Simulation summary

formula	symmetry	system	theory	remark	result
IrNiSi	#129	(001) slab, 11.9 Å film	LDA	doubtful: it includes the strain energy of another functional's geometry	surface energy 2.6 J/m2
BaLaAlS₄	#11	silicon dopant on an aluminum site (Si(Al)), 1 in 4	r²SCAN	-	lattice constant a 6.721 Å; lattice constant b 6.662 Å; lattice constant c 8.486 Å; mean distance from the doped site to its 4 nearest neighbours 2.122 Å; change in volume per atom -1.118 %
KGeNO	#29	(100) slab, 5.7 Å film	HSE	-	surface energy 0.8 J/m2
Y₄ScAg₅	#123	-	PET-OMAD-S (machine-learned potential)	-	volume 22 Å³/atom
MnFe₂Ni₃	#12	(100) slab, 11.1 Å film	LDA	-	density of states within about 0.2 eV of the Fermi level 1.312 states/eV per atom; spin polarisation near the Fermi level -51.07 %; largest spin moment on one atom 3.130 μB
Nb₈Ir	#139	(110) slab, 6.8 Å film	HSE12s	-	density of states within about 0.2 eV of the Fermi level 0.812 states/eV per atom
Ca₂N	#166	carbon dopant on a nitrogen site (C(N)), 1 in 16	HSE	-	density of states within about 0.4 eV of the Fermi level 0.235 states/eV per atom
Heusler TiCu₂In	#225	neutral indium vacancy defect (v(In)), 32-atom cell	r²SCAN	-	density of states within about 0.4 eV of the Fermi level 0.466 states/eV per atom